{"formula": "Al2SbAs", "sg": "P-4m2", "case": "Br on As's site, an ordered alloy", "xc": "DD-RSH-CAM", "shortest Br–Al separation, defect charge +2 [Å]": 2.77, "bromine displacement from the lattice site in the +2 charge state [Å]": 0.02}